DFT results

With transition-state theory on optB88-vdW//r2SCAN+rVV10, we obtain for the reaction Hf(NEtMe)4 → HfC12H32N4(H)* (in which the surface's O-H bond parts, with what it took from the surface in brackets; Hf(NEtMe)4 = tetrakis(ethylmethylamido)hafnium) at a full inhibitor layer of butylphosphonic acid (bound by BuPO3H2 + OH* → PC4H10O3* + H2O; 3.3 per nm²) on amorphous HfO₂ film surface with an areal OH density of 6.7/nm² (1.19 nm² surface unit cell, gas-phase pressure of 10 Pa) (remark: not checked against measurements; an unconfirmed saddle; one patch of a glass that a learned potential made; the product can fall back, so it assumes a further step that takes 1 s; with estimated vibrations) a common logarithm of the net per-site reaction rate in s⁻¹ at 150 °C, competition from other reactions ignored of -14.5, a common logarithm of the net per-site reaction rate in s⁻¹ at 250 °C, competition from other reactions ignored of -15.3 and a common logarithm of the net per-site reaction rate in s⁻¹ at 350 °C, competition from other reactions ignored of -15.7.

With transition-state theory on r2SCAN+rVV10, we obtain for the reaction C4H3S* + H2O → thiophene + OH* at a full inhibitor layer of thiophene (bound by thiophene → C4H3S* + ½ H2; 4.7 per nm²) on clean Cu(111) surface (1.48 nm² surface unit cell, gas-phase pressure of 10 Pa) (remark: this method missed its lab check on layers' densities and losses; a higher saddle may lie on the way; includes a rearrangement of the surface; other bonds change too; the loss may only thin the layer; the reference surface relaxed to a lower form; the surface rearranged as it relaxed) a common logarithm of the net per-site reaction rate in s⁻¹ at 150 °C, competition from other reactions ignored of -5.7, a common logarithm of the net per-site reaction rate in s⁻¹ at 250 °C, competition from other reactions ignored of -4.5, a common logarithm of the net per-site reaction rate in s⁻¹ at 350 °C, competition from other reactions ignored of -3.6 and a common logarithm of the net per-site reaction rate in s⁻¹ at 450 °C, competition from other reactions ignored of -3.0.